1. amorphous InGaZnO4 with 6.9 OH per nm², reaction Mo(CO)6 → Mo(CO)5* + CO, 1.16 nm² cell: HSE06-D3(BJ)//r²SCAN+rVV10 (remark: not checked against measurements; one patch of a glass that a learned potential made; the slab has a lower form) reaction energy (from the separated reactants to the adsorbed products) -0.24 eV, reaction energy (from the separated reactants to the separated products) -0.03 eV, desorption energy of the gaseous product 0.21 eV